[r2SCAN] CsCl-type BaS: energy difference ΔE vs. the rock salt (B1) structure = 189.7 meV atom⁻¹
[PBE] CsCl (F-43m) (remark: doubtful: it includes the strain energy of another functional's geometry): energy difference ΔE vs. the rock salt (B1) structure = 91.15 meV atom⁻¹